HfF4(100) surface, ligand transfer F* + SiCl4 → Cl* + SiFCl3, which hands Cl to a top Hf atom (originally bonded to 6 F), in-plane supercell area: 1.52 nm2 by r²SCAN+rVV10 → length of the newly formed Cl-Hf bond in the product 2.30 Å